DFT results

Ge impurity at the Σ5 (310)[001] symmetric tilt grain boundary in face-centered cubic Rh, solute swapped for a Rh atom 0.6 Å from the plane of the boundary, one per 0.91 nm² of boundary area by r2SCAN (remark: this method missed its lab check) -> segregation energy relative to a substitutional site in bulk Rh (negative = favorable segregation) -0.62 eV